DFT results

Formula & Space group & Method & Result \\
\hline
monoclinic PtTaSe₃Te & Cm & rev-vdW-DF2 & electronic density of states near the Fermi level (within about 0.2 eV) 0.574 states/eV per atom \\
CoSn & P21/c & PBEsol & mass density 9.730 g/cm^3; mean NN distance 2.572 Å; length of lattice vector a 4.912 Å; b-axis lattice constant 4.909 Å; unit-cell parameter c 5.886 Å; conventional unit-cell parameter β 121.3 ° \\